Crystal & System & Method & Remark & Smallest Cu-Cu separation within the cluster [angstrom] & min. distance to a surface chlorine atom [angstrom] & Bader charge transfer from the cluster to the support (positive when the cluster loses electrons) [e] & net Hirshfeld spin moment of the cluster [μB] & Energy to detach the cluster from the support with its shape held frozen (positive if bound) [eV] \\
\hline
6-atom Cu cluster on Cl-covered Si(100)-(2×1), each dimer atom bearing one Cl & most stable of the structures adsorbed flat & r2SCAN+rVV10 & an atom lies within the surface; the flat form isn't level & 2.33 & 2.32 & 0.82 & 0.0 & 7.01 \\